First-principles data

Bis(cyclopentadienyl)dihydridomolybdenum adsorbed on SiOCH, modeled as methylated amorphous SiO2 with 2.8 Si-CH3 and 1.4 OH per nm² (surface cell area 1.45 nm², p = 10 Pa) was studied in transition-state theory on r2SCAN+rVV10 (remark: not checked against measurements; one patch of a glass that a learned potential made; the slab may have a lower form), where its log10 of the equilibrium fractional coverage by the intact molecule, ignoring reactions (250 °C) equals -5.7.